[DFT (r2SCAN)] Ti2MoPtSi4 (Pm), +3% biaxial strain in the (001) plane (remark: doubtful: the average over energy may be far from the value at the Fermi level itself, and can even change the other way): density of states within about 0.2 eV of the Fermi energy = 0.588 states/eV per atom